Calculated properties

Cu₂HfK₂S₄ [C2/m]
functional: DFT-r2SCAN
formation enthalpy: -1.30 eV atom⁻¹

Cd₂AgCu₃Si₂S₈ [C2]
functional: OFR2
remark: doubtful: it includes the strain energy of another functional's geometry
formation enthalpy: -0.56 eV atom⁻¹

SrSbO₃ [C2/m]
functional: DFT-PBEsol
formation enthalpy: -2.15 eV atom⁻¹

Lu₂Sr₂O₅ [P4/mmm]
functional: SevenNet-l3i5+D3(BJ) (machine-learned potential)
formation enthalpy: -3.22 eV atom⁻¹

Al₃Co₄Ni₂ [P3̄m1]
functional: DFT-r2SCAN
formation enthalpy: -0.22 eV atom⁻¹

Ta3MoC4 [I4/mmm]
functional: r²SCAN+SOC
formation enthalpy: -0.52 eV atom⁻¹

Ni₃Co₃Fe [R3m]
functional: MACE-MPA-0 (machine-learned potential)
formation enthalpy: 0.02 eV atom⁻¹

BiNaS₂ [R3m]
functional: RPA@r²SCAN
remark: doubtful: it includes the strain energy of another functional's geometry
formation enthalpy: -0.91 eV atom⁻¹